Calculations on ZrRhGa [#189] with r²SCAN yield a work of adhesion W_ad on Cu(001) (r2SCAN) of 3.17 J/m2 and a W_ad/W_coh with Cu(001) (r2SCAN) of 0.908.
With r²SCAN, we obtain for V3GaC [#62] (partner: Cu(001)) a work of adhesion W_ad on Cu(001) (r2SCAN) of 3.01 J/m2.